DFT results

crystal, case, theory, remark, shorter reacting Si-O distance at the transition state [angstrom], reacting Si-O distance at the transition state (longer of two) [angstrom], reacting Mo-O distance at the transition state [angstrom]
hydroxylated monoclinic ZrO2(-111) with 4.5 bridging OH nm⁻², "reaction O-[C4H12NSi]* + MoO2Cl2 → O-MoOCl2(O[C4H12NSi])* at a full inhibitor layer of bis(dimethylamino)dimethylsilane (bound by SiMe2(NMe2)2 + H* → SiC4H12N* + C2H7N; 2.3 per nm²), less one molecule per cell,, 1.33 nm² cell", r2SCAN+rVV10, -, 1.77, 2.00, 2.01
amorphous Ta2O5 with 4.7 OH/nm², "reaction O-[C3H9Si]* + MoO2Cl2 → O-MoOCl2(O[C3H9Si])* at a full inhibitor layer of (dimethylamino)trimethylsilane (bound by SiMe3(NMe2) + H* → SiC3H9* + C2H7N; 3.9 per nm²), 1.27 nm² cell", r2SCAN+rVV10, one patch of a glass that a learned potential made; the slab has a lower form, 1.96, 2.03, 2.01